{"compound": "LiGaO2", "space_group": "#8", "method": "a calculation of effective masses (r²SCAN on HSE06's structure, without spin-orbit coupling)", "remark": "or more", "highest hole effective mass in any crystal direction [mₑ]": 50}
{"compound": "KHf2Zr4As3Te6", "space_group": "Cm", "method": "r²SCAN", "ΔEf [eV atom⁻¹]": -1.2}
{"compound": "In2(PCl3)(PF6)2", "space_group": "#146", "system": "gap: G0W0", "method": "derived from HSE06, and from the Bethe-Salpeter equation (on r²SCAN's bands, from G0W0's gap), with any spin-orbit correction", "optical gap (first bright exciton, SOC-corrected) [eV]": 5.50}
{"compound": "SnSb2", "space_group": "#65", "system": "(210) surface plane", "method": "r²SCAN+rVV10", "γ_surf [J/m2]": 0.5}